Calculated properties

Q: What does HSE06 hybrid DFT give for interstitial O in the SiO$_2$/Si(110) interface region (3.2 Å into the amorphous SiO2 from interface 1, bonded to 2 Si at charge 0, bonded to 1 H + 1 Si at charge -2, Fermi level at the VBM of Si, against O2 molecules) (remark: one site in one model; not checked against measurements)?
A: The formation energy (charge 0) is -2.15 eV.

Q: What does r2SCAN meta-GGA give for interstitial H in the HfSiO$_4$/Si(001) interface region (0.2 Å into the amorphous HfSiO4 from interface 2, the lower (001) face of Si against HfSiO4, bonded to 2 Si at charge +1, bonded to 1 Si at charge -1, Fermi level at the VBM of Si, against H2 molecules) (remark: one site in one model; not checked against measurements)?
A: The formation energy (charge +1) is 0.37 eV, the formation energy (charge 0) is 0.56 eV and the formation energy (charge -1) is 1.04 eV.

Task: estimate the rev-vdW-DF2 result for the adsorption system SiOC(CH$_3$)(CHC(CH$_3$)(O)) on iridium (100) (remark: this method missed its lab check).
Answer: formation energy (against CH4(g), H2O(g), SiH4(g) and H2(g)) 1.37 eV

Q: What does rev-vdW-DF2 give for Al(N(CH3)2)(Me-amd) adsorbed on Al/Ru-terminated RuAl(110) (Me-amd: N,N'-dimethylacetamidinate) (remark: this method missed its lab check)?
A: The formation energy (against Al(s), CH4(g), NH3(g) and H2(g)) is 2.48 eV.

Q: What does HISS give for interstitial O near the interface of amorphous Al2O3 on amorphous In3GaZn2O8 (2.2 Å into the amorphous Al2O3 from interface 1, bonded to 1 Al + 1 In + 1 O at charge +2, bonded to 2 Al + 1 In at charge -2, Fermi level at the VBM of amorphous In3GaZn2O8, against O2 molecules) (remark: one site in one model; the defect moves or rebonds away from this site; its depth differs with its charge; not checked against measurements)?
A: The formation energy (charge -2) is 6.31 eV.

Task: estimate the optB86b-vdW on r2SCAN geometries result for a neutral Ni-site vacancy in Ni$_2$Si in Pnma (remark: not checked against measurements).
Answer: formation energy (against bulk Ni) 1.16 eV

Q: What does r2SCAN meta-GGA give for N on O's site near the interface of amorphous Al2O3 on amorphous InGa3Zn2O8 (6.3 Å into the amorphous InGa3Zn2O8 from interface 1, at a site bonded to 1 Ga + 2 In + 1 Zn, Fermi level at the VBM of amorphous InGa3Zn2O8, against N2 molecules and O2 molecules) (remark: one site in one model; not converged with the cell's size; not checked against measurements)?
A: The formation energy (charge +1) is 3.57 eV.

Q: What does r2SCAN+rVV10//rev-vdW-DF2 give for NH$_2$ on Rh(111) precovered with C5HF6O2 (hfac) at 1.3 per nm² (1.57 nm² cell, hfac: hexafluoroacetylacetonate) (remark: the same calculation in rev-vdW-DF2 missed its lab check on clean surfaces; the slab's lower magnetic state isn't used)?
A: The formation energy (against NH3(g) and H2(g)) is -0.80 eV.

Task: estimate the HISS result for nitrogen on the oxygen site near the interface of SiO$_2$ on polar-face GaN (1.3 Å into the amorphous SiO2 from interface 1, the Ga face, (0001), of GaN against SiO2, at a site bonded to 1 Ga + 1 Si, Fermi level at the VBM of GaN, against N2 molecules and O2 molecules) (remark: one site in one model; not checked against measurements).
Answer: formation energy (charge +1) 3.67 eV, formation energy (charge 0) 5.13 eV and formation energy (charge -1) 7.85 eV

Q: What does RPBE//rev-vdW-DF2 give for Me-amd adsorbed on Si-terminated NiSi2(111) precovered with 5.2 Cl per nm² (1.15 nm² cell, Me-amd: N,N'-dimethylacetamidinate) (remark: the same calculation in rev-vdW-DF2 missed its lab check on clean surfaces)?
A: The formation energy (against CH4(g), NH3(g) and H2(g)) is 4.87 eV and the change in adsorption energy from the clean surface (positive if weaker) is -0.03 eV.

Task: estimate the HISS result for oxygen interstitial close to the amorphous ZrO$_2$/amorphous Al$_2$O$_3$ interface (d = 4.9 Å into a-Al$_2$O$_3$ (interface 1), coordination 2 Al + 1 O for charge +2 and 4 Al for charge -2, Fermi level at the a-ZrO$_2$ valence-band maximum, μ from O$_2$ molecules) (remark: one site in one model; includes a wider rearrangement of the stack; not checked against measurements).
Answer: formation energy (charge -2) 5.99 eV

Q: What does r2SCAN meta-GGA give for substitutional Al on an Ga site near the amorphous Al$_2$O$_3$/amorphous InGaZnO$_4$ interface (0.3 Å into the amorphous InGaZnO4 from interface 2, at a site bonded to 5 O, Fermi level at the VBM of amorphous InGaZnO4, against fcc Al and α-Ga) (remark: one site in one model; not checked against measurements)?
A: The formation energy (charge +1) is -3.31 eV and the formation energy (charge 0) is -2.76 eV.

Task: estimate the rev-vdW-DF2 result for H atom adsorbed on Ru(0001) at a Si precoverage of 12.6 nm⁻² (lateral cell area: 1.59 nm²) (remark: this method missed its lab check on clean surfaces; an adsorbed state may be short-lived; the layer has a lower arrangement that the search missed; the search may have missed a lower arrangement of the layer).
Answer: formation energy (against H2(g)) -0.58 eV

Q: What does rev-vdW-DF2 give for Al(C$_2$H$_5$) adsorbed on the Al-terminated NiAl(100) surface (remark: this method missed its lab check)?
A: The formation energy (against Al(s), CH4(g) and H2(g)) is 0.18 eV.

Q: What does HISS give for V_As near the Al$_2$O$_3$/As-terminated In$_{0.5}$Ga$_{0.5}$As(001) interface (1.1 Å into the In0.5Ga0.5As from interface 1, the upper As-terminated (001) face of In0.5Ga0.5As against Al2O3, at a site bonded to 1 Al + 1 Ga + 1 In, Fermi level at the VBM of In0.5Ga0.5As, against grey As) (remark: one site in one model; not checked against measurements)?
A: The formation energy (charge -1) is 3.19 eV.

Task: estimate the HISS result for interstitial O in the Al$_2$O$_3$/Si(001) interface region (0.6 Å into the Si from interface 2, the lower (001) face of Si against Al2O3, bonded to 2 Si at charge 0, bonded to 2 Al at charge -2, Fermi level at the VBM of Si, against O2 molecules) (remark: one site in one model; not converged with the cell's size; its depth differs with its charge; not checked against measurements).
Answer: formation energy (charge -2) -0.69 eV

Q: What does HSE06 hybrid DFT give for O_i in a-In-Ga-Zn-O (In:Ga:Zn = 3:1:1) (at a site where it rests at charge 0 as a peroxide ion, with O bonded to Zn at 1.97 Å, Ga at 2.04 Å, and O bonded to In at 2.09 Å, In at 2.19 Å, Fermi level at the conduction band minimum, against ½O2) (remark: a learned potential made the glass; not checked against measurements, and a related check on crystals missed; one site in one model; includes a lasting rearrangement of the glass)?
A: The formation energy (charge -2) is -0.31 eV.

Q: What does HSE06 hybrid DFT give for interstitial O close to the interface of Al$_2$O$_3$ on the Ga-terminated (001) surface of GaAs (1.0 Å into the amorphous Al2O3 from interface 2, the lower cation-terminated (001) face of GaAs against Al2O3, bonded to 1 Al + 2 Ga at charge +2, bonded to 1 Al + 2 Ga at charge -2, Fermi level at the VBM of GaAs, against O2 molecules) (remark: one site in one model; includes a wider rearrangement of the stack; the defect moves or rebonds away from this site; not converged with the cell's size; not checked against measurements)?
A: The formation energy (charge 0) is -1.68 eV.

Task: estimate the optB88-vdW//rev-vdW-DF2 result for adsorbed Zr(C$_2$H$_5$)Cl$_3$ on the Al-terminated ZrAl$_3$(110) slab in the D0₂₃ structure (remark: the same calculation in rev-vdW-DF2 missed its lab check).
Answer: formation energy (against Zr(s), CH4(g), HCl(g) and H2(g)) -5.37 eV

Q: What does HSE06 hybrid DFT give for oxygen vacancy (V_O) in the vicinity of the Si$_2$N$_2$O/Si(001) interface (4.0 Å into a-Si$_2$N$_2$O from interface 1, 2 Si neighbors, E$_F$ = E$_{VBM}$(Si), O$_2$ molecule reference) (remark: one site in one model; not checked against measurements)?
A: The formation energy (charge +2) is 6.44 eV, the formation energy (charge +1) is 6.72 eV and the formation energy (charge 0) is 5.52 eV.

Task: estimate the r2SCAN meta-GGA result for carbon interstitial close to the amorphous Al$_2$O$_3$/amorphous InGaZn$_4$O$_7$ interface (1.8 Å into the amorphous InGaZn4O7 from interface 1, bonded to 3 O at charge +4, bonded to 1 O + 2 Zn at charge 0, Fermi level at the VBM of amorphous InGaZn4O7, against graphite) (remark: one site in one model; not converged with the cell's size; its depth differs with its charge; not checked against measurements).
Answer: formation energy (charge +4) -3.00 eV, formation energy (charge +3) -0.78 eV and formation energy (charge +2) -0.12 eV

Q: What does HISS give for an N vacancy near the interface of SiO2 on the polar faces of Al0.25Ga0.75N (3.9 Å into the Al0.25Ga0.75N from interface 1, the metal face, (0001), of Al0.25Ga0.75N against SiO2, at a site bonded to 2 Al + 2 Ga, Fermi level at the VBM of Al0.25Ga0.75N, against N2 molecules) (remark: one site in one model; not checked against measurements)?
A: The formation energy (charge -1) is 9.14 eV.

Q: What does r2SCAN meta-GGA give for H interstitial near the interface of SiO$_2$ and Si$_{0.5}$Ge$_{0.5}$(001) strained to Si (5.4 Å into the amorphous SiO2 from interface 1, bonded to 1 O at charge +1, bonded to 1 Si at charge -1, Fermi level at the VBM of Si0.5Ge0.5, against H2 molecules) (remark: one site in one model; not checked against measurements)?
A: The formation energy (charge 0) is 2.25 eV.

Task: estimate the HSE06 (relaxed in HSE06) result for vacant O site in amorphous In–W–Zn oxide (In:W:Zn = 3:1:2) (averaged across sites, E$_F$ at the CBM, relative to half the O$_2$ energy) (remark: a learned potential made the glass; not checked against measurements; single trapped electrons weren't searched, and may be lower in hybrids).
Answer: formation energy (charge +2) 3.83 eV